First-principles data

* anatase TiO2 supercell of 8 formula units with 1 Al substituting for Ti and 1 Cl for O, lowest arrangement found, stress-free, space group P1, the ideal anatase cell's axes a ≤ b: r2SCAN+rVV10 (remark: this method missed its lab check; the cell is polar, so this may be a frozen ferroelectric's response) fractional soft-mode contribution to ε_ion along c 0.28